DFT results

Compound & Symmetry & Theory & Calculated bandgap energy [eV] \\
\hline
K$_{2}$SrCdSb$_{2}$ & Pmc2$_{1}$ & r2SCAN meta-GGA & 0.72 \\